{"compound": "Pt(CH2CHCH2)* + O* -> Pt(CH2CHCH)* + OH* on Pt (111)", "method": "rev-vdW-DF2", "remark": "this method missed its lab check", "activation barrier from the separately adsorbed reactants [eV]": 1.38}
{"compound": "pristine NiAl(110)", "system": "C atom (in a molecule with no bond to the surface; bonded to 3 H and N; C-N 1.44 Å; one of 8 alike) of intact adsorbed Ta(NMe2)5, coverage 1.08 × 10¹⁴ cm⁻²", "method": "r²SCAN on r²SCAN+rVV10 geometries", "Bader charge of C (ground state) [e]": 0.40, "Bader charge of C (with the core hole, counting its charge) [e]": -0.76, "adsorbate's gain of Bader electrons with the core hole (which overstates the charge transfer)": 0.32, "range of the initial-state C 1s shifts over the like atoms (highest less lowest) [eV]": 0.17}